Mo2C in P-31m / PBEsol / lowest zone-center optical phonon frequency (negative if imaginary): 131.7 cm⁻¹
SnPbS2 in P4/mmm / HSE06 / lowest zone-center optical phonon frequency (negative if imaginary): -131.5 cm⁻¹